α-quartz silica(01$\bar{1}$1) was studied in DFT-r2SCAN, where its VBM depth below vacuum equals 8.31 eV. Experimentally, SiO2 (amorphous) has an ionisation energy of 9.4 eV.
NaSmCoWO$_6$(001) in P2$_1$ was studied in r²SCAN+U+rVV10 (remark: 4f levels left out), where its VBM depth below vacuum equals 4.80 eV.